Simulation summary

pristine molybdenum (110) substrate, Cl atom (in Cl4Mo; bonded to Mo, and to Mo of the surface; one of 2 alike) of the adsorbed product of the step MoCl5 → MoCl4* + Cl*, areal coverage of 0.89 per square nanometer
functional: PBEsol ΔSCF on r²SCAN+rVV10 geometries
remark: its lab check passed, but had no case like this; the product may have lower forms
Cl 2p3/2 core-level binding energy relative to E<sub>F</sub> (calibrated against one experimental peak): 198.97 eV

amorphous SiO<sub>2</sub> after drying, with 1.4 free OH/nm² and exposed, strained Si centers, Cl atom (bonded to Ta; one of 5 alike) of intact adsorbed TaCl5, areal coverage of 0.69 per square nanometer
functional: PBEsol ΔSCF on r²SCAN+rVV10 geometries
remark: its lab check passed, but had no case like this; one small patch, and a learned potential made the glass; the surface is metastable, as it has a lower form; at best metastable, as a reacted form is lower; a bond of the surface opens
Cl 2p3/2 BE (vs. E<sub>vac</sub> of the adsorbate-free surface, one-point calibration to experiment): 203.18 eV

pristine rhodium (111) substrate, Cl atom (bonded to Zr, and to Rh of the surface; one of 4 alike) of intact adsorbed ZrCl4, areal coverage of 1.01 per square nanometer
functional: RPBE ΔSCF on r²SCAN+rVV10 geometries
remark: its lab check passed, but had no case like this
Cl 2p3/2 core-level binding energy relative to E<sub>F</sub> (calibrated against one experimental peak): 198.36 eV

hydroxylated α-Al<sub>2</sub>O<sub>3</sub>(0001) surface with 15.3 bridging OH groups per nm², Cl atom (in ClHf; bonded to Hf) of the adsorbed product of the step O-H* + (O)2HfCl2* → (O)3HfCl* + HCl (earlier: HfCl4 binds at O-H and loses Cl as HCl, then the grafted group loses Cl as HCl to another O-H), areal coverage of 0.73 per square nanometer
functional: PBEsol ΔSCF on r²SCAN+rVV10 geometries
remark: its lab check passed, but had no case like this; the product may have lower forms
Cl 2p3/2 BE (vs. E<sub>vac</sub> of the adsorbate-free surface, one-point calibration to experiment): 203.00 eV